Computed values

Task: estimate the rVV10 result for Zn2F3I [Cm, no. 8].
Answer: mean electron effective mass 0.40 electron masses

Task: estimate the HISS result for SrCa2Al2As4 [C2/m, no. 12].
Answer: mean electron effective mass 0.33 electron masses